Crystal; Space group; System; Theory; Remark; Lowest resonant phonon-scattering frequency (sharp or broad, from the scattering phase shifts) [THz]
indium gallium zinc oxide (ZnInGaO4); R3m, no. 160; B-on-Zn substitution, ordered structure, +1 charge state; PBEsol (partly with r2SCAN force constants) + T-matrix; "not checked against measurements; the defect's scattering is probably a little low; a charged defect's resonance can depend on the cell's size; the real, disordered material conducts heat much less well"; 2.4
4H-silicon carbide; -; Pt-on-C substitution, 4H, C(k) site, neutral charge state; PBEsol (partly with r2SCAN force constants) + T-matrix; "not checked against measurements; from a small supercell, whose images affect the defect strongly"; 3.0